Calculations on a thin film exposing the (100) face of AlCu5Zn2 (about 7 Å thick ({110} on the underlying tetragonal axes), with In for the outermost Al) with r2SCAN meta-GGA (remark: doubtful) yield a mean density of states in a window of roughly ±0.2 eV centred on EF of 0.330 states/eV per atom. With PET-OMAD-S (machine-learned potential), we obtain for Zr2Ta4Mo2Si3Ge (C2) an E_form of -0.54 eV/atom. With MS-B86bl, we obtain for PtTeCl2 (P21/m) a calculated maximum bandgap in the neighbourhood of the Fermi energy of 1.532 eV and a calculated ε(lowest unoccupied) − ε(highest occupied) of 1.532 eV. Calculations on N-site Se (SeN) in delta′-NTi2 (1 in 10) with SCAN+rVV10 yield a mean density of states in a window of roughly ±0.4 eV centred on EF of 0.511 states/eV per atom. With r2SCAN meta-GGA, we obtain for Zr-site Sn (SnZr) (next to 6 N) in CHf2N3Zr2 (No. 156) (1 in 8) a ΔE_sub of 6.67 eV. Calculations on AsCoO6Sr (No. 149) with r²SCAN+rVV10 yield a total magnetic moment per atom of 0.22 Bohr magnetons per atom. Calculations on a neutral Zr vacancy in Zr2VNi3 (R-3m) (24-atom cell) with r2SCAN meta-GGA yield an average outward displacement of the defect's nearest neighbors of -0.070 Å and a greatest distance moved by any host atom of 1.204 Å. With HSEsol, we obtain for Au3Sn4 (No. 12) a mean density of states in a window of roughly ±0.2 eV centred on EF of 0.330 states/eV per atom. With DFT (PBEsol), we obtain for the (110) face of Ag8GaZn2 (No. 12) (7.8 Å film) a mean density of states in a window of roughly ±0.2 eV centred on EF of 0.293 states/eV per atom. With HSE06 hybrid DFT, we obtain for a thin film exposing the (10-10) face of AlGdPd (about 12 Å thick, with Lu for the outermost Gd) a mean density of states in a window of roughly ±0.2 eV centred on EF of 0.523 states/eV per atom, a spin polarization near the Fermi level of 11.77 % and a largest single-site spin moment (m_max) of 7.149 μ_B. Calculations on the (100) face of BiCsMg (No. 129) (10.0 Å film) with DFT (PBEsol) yield an average nearest-neighbour interatomic distance of 3.191 Å, a film thickness (nucleus to nucleus) of 8.060 Å and a minimum distance between any two atoms of 2.856 Å. Calculations on a freestanding sheet of Br2Hg (No. 164) (1 layer) with rev-vdW-DF2 yield a conduction band minimum below the vacuum level of 5.11 eV. Calculations on the (11-20) surface of Mg2Pd4In3 (P-3m1) (6.8 Å film) with r2SCAN meta-GGA yield a surface energy σ of 0.93 J m-2. With DFT (PBEsol), we obtain for Hg-site W (WHg) in cinnabar (HgS) (1 in 12) a total spin moment per cell of 2.032 μ_B and a largest single-site spin moment (m_max) of 1.680 μ_B. Calculations on the (110) face of Cs2H6Si (No. 225) (8.9 Å film) with HSE06 hybrid DFT yield a calculated Eg^dir of 3.266 eV. Calculations on Al-site Cd (CdAl) in G-phase Al12Mn (1 in 24) with r²SCAN+SOC yield a mean density of states in a window of roughly ±0.4 eV centred on EF of 0.299 states/eV per atom. With rev-vdW-DF2, we obtain for a neutral Te-on-Se antisite (site 1 of 3) in Pb6SSe3Te2 (P4mm) (24-atom cell, from the pure elements) (remark: doubtful: it includes the strain energy of another functional's geometry) an E_f of 0.40 eV. With PET-OMat-S (machine-learned potential), we obtain for the (010) face of Nb3Ta10 (No. 2) (10.8 Å film) a surface energy σ of 2.52 J m-2. With r2SCAN meta-GGA, we obtain for neutral antisite Se on the Bi sublattice (SeBi) in BiLaSe4Tl2 (No. 10) (32-atom cell, from the pure elements) an E_f of 2.71 eV. With BLYP+U+SOC, we obtain for CuDySn (No. 186) a mean density of states in a window of roughly ±0.2 eV centred on EF of 0.169 states/eV per atom, a largest single-site spin moment (m_max) of 4.897 μ_B and a largest absolute orbital contribution to an atom's magnetic moment of 2.468 μ_B. Calculations on the (110) face of AuLa2Ni2 (No. 65) (11.3 Å film) with MACE-MPA-0 (machine-learned potential) yield a surface energy σ of 1.00 J m-2. Calculations on the (001) face of AlGaIn2Se6 (No. 15) (10.5 Å film) with r²SCAN+D4+SOC (remark: doubtful: it includes the strain energy of another functional's geometry) yield a surface energy σ of 0.45 J m-2. With SevenNet-0 (machine-learned potential), we obtain for FeCo4Al5 (P4/mmm) (remark: without LO-TO splitting) a highest phonon wavenumber at q = 0 (without LO–TO splitting) of 352 cm-1. Calculations on neutral antisite Sb on the P sublattice (SbP) (site 1 of 3) in AlGaPSb (No. 156) (48-atom cell) with HSE06 hybrid DFT yield a calculated maximum bandgap in the neighbourhood of the Fermi energy of 0.356 eV and a calculated ε(lowest unoccupied) − ε(highest occupied) of 0.356 eV. Calculations on Zr3Rh2NiGa3 (P-62m) with r2SCAN meta-GGA yield a mean atomic volume of 16.5 Å³/atom. Calculations on CaFe4La3O12 (No. 6) with r²SCAN+rVV10 yield a mean density of states in a window of roughly ±0.4 eV centred on EF of 0.226 states/eV per atom, a spin polarization near the Fermi level of 0.44 % and a largest single-site spin moment (m_max) of 3.825 μ_B. Calculations on GdPdSb (No. 186) with HSE06 hybrid DFT yield a total magnetic moment per atom of 2.34 Bohr magnetons per atom. With HSE06+D3(BJ), we obtain for S-site P (PS) in S6Sn2Te (No. 162) (1 in 18) a calculated maximum bandgap in the neighbourhood of the Fermi energy of 1.128 eV and a calculated ε(lowest unoccupied) − ε(highest occupied) of 0.000 eV. Calculations on Ta-site W (WTa) in Mo2NbTa (No. 123) (1 in 8) with SevenNet-l3i5 (machine-learned potential) yield a ΔE_sub of 0.34 eV. Calculations on CuMnO2 (No. 98) with rMS-RPBEl yield a total magnetic moment per atom of 1.00 Bohr magnetons per atom. Calculations on BaSrB2F10 (Imm2) with GW (G0W0@HSE06) yield a calculated bandgap energy of 11.30 eV. Calculations on Ca3O8V2 (No. 166) with DFT (PBEsol) yield a photon energy at which the absorption coefficient reaches 10 μm⁻¹ of 3.733 eV, an optical reflectance for 589 nm light of 15.94 %, a RI at 589 nm of 2.329, an Im(ñ) at 589 nm of 0.000, a RI at 193 nm of 2.485 and an Im(ñ) at 193 nm of 0.990. As measured, Ca3O8V2 (R3c) has a refractive index of 1.89 (single crystal, about 2% Nd).